DFT results

At the r2SCAN level, Ta5Nb7 in Cmmm shows a g(EF) of 1.35 per eV per atom.
At the r2SCAN level, Mg4RhAu3 in P4/mmm shows a g(EF) of 0.28 per eV per atom.
According to r2SCAN, CaIrGa3Al in Pmma has a g(EF) of 0.21 per eV per atom.
According to r2SCAN, Sc4P2Se in R-3m has a g(EF) of 0.48 per eV per atom.
At the r2SCAN level, Y4Ag3Zn in Pmm2 shows a g(EF) of 0.91 per eV per atom.
According to r2SCAN, LaAuIn in Pnma has a g(EF) of 0.77 per eV per atom.
According to r2SCAN, Mg3In2Al in Cmmm has a g(EF) of 0.36 per eV per atom.
According to r2SCAN+rVV10, Y4TeSe3 in Pm-3m has a g(EF) of 0.52 per eV per atom.
According to r2SCAN, PdCuAl in Cmcm has a g(EF) of 0.22 per eV per atom.
At the r2SCAN level, Pd3Cu6Au in P21/m shows a g(EF) of 0.30 per eV per atom.
According to r2SCAN, Cs2EuV4O12 in P4/mmm has a g(EF) of 0.42 per eV per atom.
At the r2SCAN level, Y5PtAu2 in Pbam shows a g(EF) of 0.83 per eV per atom.
At the r2SCAN level, La2ZnGa4Al3 in P-4m2 shows a g(EF) of 0.28 per eV per atom.
At the r2SCAN level, Mn3Rh4Cu in Pmmm shows a g(EF) of 1.02 per eV per atom.
According to r2SCAN, ScCuIn in P-6m2 has a g(EF) of 0.61 per eV per atom.
According to r2SCAN, Pd3BiSb in C2/m has a g(EF) of 0.40 per eV per atom.